cobalt titanium silicide CoTi2Si2 (P4/mbm), (100) surface plane, 11.8 Å film by PBEsol → γ_surf 2.55 J/m^2
francium silver gold chloride Fr2AgAuCl6 (I4/mmm), (100) surface plane, 3.6 Å film by r²SCAN → γ_surf 0.17 J/m^2